Calculated properties

Within r²SCAN ΔSCF on r²SCAN+rVV10 geometries, a surface Hf atom (bonded to 6 O, and to Cl of the adsorbate; 4.0 Å below the adsorbate-free surface's top heavy atom) beside intact adsorbed Cl2 on a-HfO$_{2}$ with F coverage of 6.7 nm⁻² (coverage 0.84 × 10¹⁴ cm⁻²) (remark: its lab check passed, but had no case like this; one small patch, and a learned potential made the glass; the surface is metastable, as it has a lower form; its calibration, in a metal, may not carry over; less sure for a transition metal in a compound) is found to have a core-level Hf 4f7/2 binding energy (from the vacuum level of the adsorbate-free surface, calibrated to one measured line) of 21.89 eV.